First-principles data

harmonic transition-state theory on r2SCAN+rVV10//rev-vdW-DF2 gives Si2H6(ads) → SiH3SiH2(ads) + H(ads) on Si-terminated NbSi2(10-12), CH3O-precovered at 7.8 nm⁻² (surface cell area 1.53 nm²) (remark: the same calculation in rev-vdW-DF2 missed its lab check on clean surfaces' barriers; the surface itself rearranges; the barrier may be far too high, as the top wasn't joined to the reactant; no saddle, as the path falls straight to the products) a log10 of the reaction probability per collision from the gas (300 °C, if the layer doesn't block it) of -12.9.